{"formula": "ScAuSi", "sg": "P-6m2", "case": "(20-23) surface", "xc": "DFT-r2SCAN", "surface energy [J/m2]": 1.51}